Calculated properties

ZnHgBeTe3 [Imm2] was studied in HSE06, where its volume per atom equals 28.6 Å3/atom.
Co3Ba2O5 [Immm] was studied in PBEsol, where its volume per atom equals 13.1 Å3/atom.
Within LDA, Ag2SiS3 [Cmc2_1] is found to have a volume per atom of 19.9 Å3/atom.
Within HSE06, Ir2BiO6 [P-31m] (remark: not the ground state) is found to have a volume per atom of 12.9 Å3/atom.
Au7Pd4 [P-1] was studied in PBEsol, where its volume per atom equals 16.0 Å3/atom.
La2SeS3 [Pc] was studied in HSE06, where its volume per atom equals 23.7 Å3/atom.
Within HSE06, CaTi2WO8 [C2/m] is found to have a volume per atom of 12.3 Å3/atom.
InSc2N [P6_3/mmc] was studied in PET-MAD-S 1.6 (machine-learned potential), where its volume per atom equals 17.0 Å3/atom.
Within rVV10, CoSeS [P3m1] is found to have a volume per atom of 17.3 Å3/atom.
Within HSE12s, NaRhS2 [P-3m1] is found to have a volume per atom of 17.6 Å3/atom.
PbCdSnSe3 [C2] was studied in PET-MAD-S 1.6 (machine-learned potential), where its volume per atom equals 26.7 Å3/atom.
Within r2SCAN, Ga2PSb [Pmc21] is found to have a volume per atom of 24.2 Å3/atom.
Within HSE06, Pt2BaP [Fddd] is found to have a volume per atom of 26.2 Å3/atom.
Zr2Ag2In3Sn [Fmmm] was studied in PBEsol, where its volume per atom equals 20.2 Å3/atom.
Within SevenNet-l3i5 (machine-learned potential), AgCaF3 [R3c] is found to have a volume per atom of 16.4 Å3/atom.
Within r2SCAN+rVV10, La3Ni3Ge2 [Cmcm] is found to have a volume per atom of 21.8 Å3/atom.